Calculated properties

rev-vdW-DF2 run on otherwise H-saturated Si(110) surface, band of the rock of SiH2 bonded to Cl and Si (mixed with the motion of the slab's own bonds; Si-Cl stretch of Cl bonded to Si; one mode per cell) at the reacting site after the step SiH2Cl2(g) → SiH2Cl* + Cl* (at two bonded surface atoms (bare Si and bare Si)), in-plane cell area of 1.3 nm² (remark: the product may have lower forms) finished: ν̃_harm = 472 cm^-1
r2SCAN+rVV10 run on alpha-cristobalite SiO2 (101) surface carrying 4.9 × 10¹⁴ NH2/cm², band of the wag of CH2 bonded to C and N (mixed with the umbrella of CH3 bonded to C; 3 modes per cell) at the reacting site after the step N-H* + Hf(NEtMe)4 → N-Hf(NEtMe)3* + HNEtMe, in-plane cell area of 1.6 nm² (remark: such values missed their lab check in r2SCAN+rVV10; one of several forms of this termination; the product may have lower forms) finished: intensity-weighted ⟨ν̃_harm⟩ = 1364 cm^-1, harmonic frequency with H replaced by D = 1032 cm^-1
r2SCAN+rVV10 run on hydroxylated α-Al2O3(0001), with 15.3 bridging OH per nm², gain peak (mostly the O-H stretch of hydrogen-bonded OH bonded to two Al and Hf; the lower in wavenumber of 2 such) in the infrared difference spectrum (after less before, reacting groups only, field normal to the surface, 20 cm-1 line width) of the step O-H* + HfI4 → O-HfI3* + HI, 1.4 nm² cell (remark: such values missed their lab check in r2SCAN+rVV10; the product may have lower forms) finished: ν̃_harm = 3362 cm^-1